crystal & functional & Ni–H distance in the transition state, breaking bond [Å] & length of the forming H-H bond at the TS [Å] & magnitude of the imaginary vibrational wavenumber at the saddle point, slab kept rigid [1/cm] & total net Bader charge of the adsorbed species in the TS geometry [e] & zero-point energy correction to the forward activation energy [eV] \\
\hline
the reaction NiHCl* + H* → NiCl* + H2* on Ni(111) & rev-vdW-DF2 & 2.23 & 1.08 & 657 & -0.30 & -0.10 \\